DFT results

crystal	theory	energy relative to the starting structure [eV]
Si: silicon with 1 N and 1 H added, and 3 Si removed, in charge state −2, structure 424b20	PBEsol	-0.07